First-principles data

Formula	System	Functional	Mean distance from Si to 3 Si neighbours (for the defect's Si) [Å]
4H-SiC	substitutional vanadium on the Si site adjacent to a Si-on-C antisite, 4H polytype, charge state +1, C_3v symmetry	PBEsol at r2SCAN's lattice	2.211